DFT results

Crystal	Space group	Theory	Remark	Result	experiment
tetragonal Ni$_4$Co$_3$	I4/mmm, no. 139	r2SCAN meta-GGA	-	small-sphere absorption in water over the 400–700 nm range 13 μm²/μm³; small-sphere absorption in water over the 700–1350 nm range 3.5 μm²/μm³	-
tetragonal RuCo$_2$Sc$_3$	P4/mmm, no. 123	r2SCAN meta-GGA	-	worst-axis resistivity scaling figure of merit ρ$_0$ × λ 30.2 ×10⁻¹⁶ Ω m²	-
hexagonal GaCo$_3$Ge$_2$	P6/mmm, no. 191	r2SCAN meta-GGA	-	mean Bader charge on cobalt atoms -0.17 e; mean Bader charge on gallium atoms 0.33 e; mean Bader charge on germanium atoms 0.09 e	-
monoclinic RuTlNaCl$_6$	C2, no. 5	HSE06 hybrid DFT	-	calculated bandgap energy 1.62 eV	-
trigonal PbRb$_2$F$_6$	P$\bar{3}$m1, no. 164	r2SCAN meta-GGA	-	F 2p orbital occupancy per atom 5.6; band center ε_2p − E$_{VBM}$ of occupied F states -0.75 eV	-
MnSe2O5	Pbcn	r²SCAN+U	-	formation energy relative to the convex hull 0.0 meV/atom; theoretical density 4.22 g cm⁻³	density 4.2 g/cm³ (ZnSe2O5 type, single crystal)
triclinic Ni$_7$CoSi$_8$	P$\bar{1}$, no. 2	r2SCAN meta-GGA	metallic, and in good metals electrons carry most of the heat	Pugh ratio (K/G) 2.01; longitudinal wave speed c$_L$ 7.12 km/s; transverse wave speed c$_T$ 3.90 km/s; mean acoustic wave velocity 4.35 km/s; Debye characteristic temperature 568 K; minimum lattice contribution to the thermal conductivity 1.6 W/(m K)	-
DyScSb	P4/nmm	r²SCAN+rVV10	4f moments left out	volume dependence of the magnetic moment, ∂ln m/∂ln V 2.00; B 76.8 GPa	-
Ag5VS4F2	Amm2	r2SCAN meta-GGA	-	stiffness matrix element C$_{11}$ 72.1 GPa; stiffness matrix element C$_{12}$ 49.6 GPa; stiffness matrix element C$_{13}$ 45.2 GPa; stiffness matrix element C$_{22}$ 83.8 GPa; stiffness matrix element C$_{23}$ 59.2 GPa; stiffness matrix element C$_{33}$ 69.8 GPa	-
hexagonal AuTi$_5$Sb$_3$	P6$_3$/mcm, no. 193	r2SCAN meta-GGA	-	imaginary part of the interband dielectric function at 0.5 eV 77; imaginary part of the interband dielectric function at 0.75 eV 48; imaginary part of the interband dielectric function at 1 eV 39; imaginary part of the interband dielectric function at 1.25 eV 27; imaginary part of the interband dielectric function at 1.5 eV 24; imaginary part of the interband dielectric function at 2 eV 14	-
Sc4Hf3Zr	C2/m	r2SCAN meta-GGA	-	V/N 23.4 Å³ per atom	-
monoclinic PtPd$_2$Y$_3$	P2$_1$/m, no. 11	r2SCAN meta-GGA	-	minimum Pd–Pd interatomic distance 2.87 Å; closest Y–Pd contact distance 2.87 Å; closest Pd–Pt contact distance 2.91 Å; closest Y–Pt contact distance 2.91 Å	-
tetragonal Al$_3$Fe$_4$Mn	P4/mmm, no. 123	r2SCAN meta-GGA	-	formation energy -0.14 eV/atom	-
monoclinic Mn$_2$YSr$_2$O$_7$	P2$_1$/m, no. 11	r²SCAN+U	-	mean Bader charge on strontium atoms 1.60 e; mean Bader charge on yttrium atoms 2.21 e; mean Bader charge on manganese atoms 1.89 e; mean Bader charge on oxygen atoms -1.31 e	-
La2YAg6	P6/mmm	r2SCAN meta-GGA	-	V/N 23.7 Å³ per atom	-
La2Sc2Ge2H	I4/mmm	r2SCAN meta-GGA	-	reflectance at 450 nm 42 %; reflectance at 550 nm 45 %; reflectance at 633 nm 46 %; reflectance at 650 nm 47 %	-